DFT results

clean Mo(110), F atom (bonded to C; one of 3 alike) of intact adsorbed hexafluorobutadiene, adsorbed at a surface density of 0.89 × 10¹⁴ per cm²; r2SCAN ΔSCF on r2SCAN+rVV10 geometries (remark: not checked against measurements; at best metastable, as a reacted form is lower); ΔEB(F 1s) + Φ(adsorbate-free surface), relative to the average over 3 F bonded to C in gaseous C4F6: -3.78 eV; initial-state part of the F 1s shift (relative to F bonded to C in gaseous C4F6, a mean over 3 such atoms, after adding the adsorbate-free surface's work function): -1.13 eV; final-state (screening) part of the F 1s shift (relative to F bonded to C in gaseous C4F6, a mean over 3 such atoms, after adding the adsorbate-free surface's work function): -2.65 eV
clean (100)-oriented MgO surface, F atom (bonded to Cl) of intact adsorbed ClF3, adsorbed at a surface density of 0.71 × 10¹⁴ per cm²; PBEsol ΔSCF on r2SCAN+rVV10 geometries (remark: not checked against measurements; at best metastable, as a reacted form is lower; less sure, as electrons probably drifted into a level that the hole pulls down); F 1s core-level binding energy shift ΔEB referenced to F in the 1.61 Å F–Cl bond of the free ClF3 molecule: -6.10 eV
hydroxylated monoclinic HfO2(-111), with 2.3 terminal OH, 2.3 bridging OH and 2.3 H2O per nm², F atom (bonded to 2 Hf of the surface; accepting an H bond from O) of reacted hexafluorobutadiene (split into F (on Hf) and C4F5 (on O)), coverage 0.76 per nm²; PBEsol ΔSCF on r2SCAN+rVV10 geometries (remark: not checked against measurements; other products may be lower); F 1s BE shift from gas-phase C4F6 F bonded to C with a 1.31 Å F–C bond: -5.10 eV
clean (10-10)-oriented AlN surface, F atom (bonded to C; F-C 1.34 Å; one of 6 alike) of intact adsorbed octafluorocyclobutane, adsorbed at a surface density of 1.08 × 10¹⁴ per cm²; PBEsol ΔSCF on r2SCAN+rVV10 geometries (remark: not checked against measurements; less sure, as electrons probably drifted into a level that the hole pulls down); F 1s binding energy shift relative to F bonded to C in gas-phase C4F8: -0.60 eV
bare Ru(0001), F atom (bonded to C; F-C 1.35 Å; one of 2 alike) of intact adsorbed hexafluorobutadiene, coverage 0.99 per nm²; PBEsol ΔSCF on r2SCAN+rVV10 geometries (remark: not checked against measurements); ΔEB(F 1s) + Φ(adsorbate-free surface), relative to gaseous C4F6 F bonded to C at 1.31 Å: -3.59 eV
TMS-functionalized α-cristobalite SiO2(101) with 2.4 O-TMS and 2.4 OH per nm², F atom (in C5H2F6O2; bonded to C; one of 6 alike) of reacted hexafluoroacetylacetone (enol) (turned into C6H5F6O2 (with CH3 from the slab, on Si)), adsorbed at a surface density of 0.61 × 10¹⁴ per cm²; PBEsol ΔSCF on r2SCAN+rVV10 geometries (remark: not checked against measurements; one of several forms of this termination; other products may be lower); F 1s binding energy shift with respect to F bonded to C in Hhfac vapor, average of 6 like atoms: -1.49 eV
Si(100)-2×1 surface saturated with H–Si–Si–OH dimers, all oriented the same way within a row, F atom (in C5H2F6O2; bonded to C; one of 6 alike) of reacted hexafluoroacetylacetone (enol) (inserted into a surface Si-Si bond), adsorbed at a surface density of 0.85 × 10¹⁴ per cm²; r2SCAN ΔSCF on r2SCAN+rVV10 geometries (remark: not checked against measurements; the surface is metastable, as it has a lower form; other products may be lower); F 1s binding energy shift with respect to F bonded to C in Hhfac vapor, average of 6 like atoms: -2.25 eV; initial-state part of the F 1s shift (relative to F bonded to C in gaseous Hhfac, a mean over 6 such atoms): -0.83 eV; final-state (screening) part of the F 1s shift (relative to F bonded to C in gaseous Hhfac, a mean over 6 such atoms): -1.42 eV
bare Ge(100), with buckled dimers (p(2×2)), F atom (bonded to W, and to Ge of the surface) of intact adsorbed WF6, coverage 0.78 per nm²; HSE06 ΔSCF on r2SCAN+rVV10 geometries (remark: not checked against measurements; partly dissociated, with a bond stretched by over 18%); F 1s binding energy shift relative to F bonded to W in gas-phase WF6: -4.13 eV
clean (10-10)-oriented GaN surface, F atom (bonded to Ga of the surface; F-surface Ga 1.78 Å) of reacted NF3 (split into N2 (with N from the slab, on Ga) and 3 × F (on Ga)), adsorbed at a surface density of 1.01 × 10¹⁴ per cm²; HSE06 ΔSCF on r2SCAN+rVV10 geometries (remark: not checked against measurements; other products may be lower); F 1s binding energy shift relative to F bonded to N in gas-phase NF3: -6.77 eV
rutile titanium dioxide, F–vacancy complex (F_O–V_Ti), charge -3, atom: F with 2 Ti at 1.95 to 2.02 Å, part of the defect; r2SCAN ΔSCF (remark: such values missed their lab check, which had only other elements); F 1s binding energy minus that of fluorine substituting for oxygen in charge state +1: -0.71 eV; F 1s initial-state CLS vs. F_O (q = +1): -0.62 eV; final-state contribution to the F 1s core-level shift relative to F on the O site in charge state +1: -0.09 eV
amorphous Si3N4 with NH2 and NH surface densities of 4.3 and 4.3 nm⁻², respectively, F atom (in C4F5; bonded to C; F-C 1.31 Å; one of 2 alike) of reacted hexafluorobutadiene (split into C4F5 (on N) and F (on Si)), adsorbed at a surface density of 0.86 × 10¹⁴ per cm²; r2SCAN ΔSCF on r2SCAN+rVV10 geometries (remark: not checked against measurements; one small patch, and a learned potential made the glass; the surface is metastable, as it has a lower form; other products may be lower); F 1s BE shift from gas-phase C4F6 F bonded to C with a 1.31 Å F–C bond: -2.26 eV; initial-state part of the F 1s shift (relative to F bonded to C in gaseous C4F6, F-C 1.31 Å): -1.26 eV; final-state (screening) part of the F 1s shift (relative to F bonded to C in gaseous C4F6, F-C 1.31 Å): -1.00 eV
zircon-type hafnium silicate, F–P complex (F_O–P_Si), charge 0, atom: F with 2 Hf at 2.06 to 2.20 Å and 2 O at 2.38 to 2.46 Å, part of the defect; HSE06 ΔSCF on r2SCAN geometries (remark: such values missed their lab check, which had only other elements); F 1s binding energy minus that of fluorine substituting for oxygen in charge state +1: -3.26 eV
ZrSiO4 (space group I41/amd), Al on Si's site next to F on O's site, charge 0, atom: F with 1 Al at 1.76 Å and 2 Zr at 2.21 to 2.44 Å, part of the defect; r2SCAN ΔSCF (remark: such values missed their lab check, which had only other elements); F 1s binding energy minus that of fluorine substituting for oxygen in charge state +1: -1.13 eV; F 1s initial-state CLS vs. F_O (q = +1): -1.12 eV; final-state contribution to the F 1s core-level shift relative to F on the O site in charge state +1: -0.01 eV
clean Cu(111), F atom (in F5Mo; bonded to Mo, and to Cu of the surface; F-Mo 1.94 Å, F-surface Cu 2.14 Å; one of 2 alike) of the adsorbed product of the step MoF6 → MoF5* + F*, adsorbed at a surface density of 1.14 × 10¹⁴ per cm²; RPBE ΔSCF on r2SCAN+rVV10 geometries (remark: not checked against measurements; may be in another magnetic state; the product may have lower forms); ΔBE(F 1s) vs. F bonded to Mo in MoF6(g) (adsorbate-free surface work function Φ added): -4.73 eV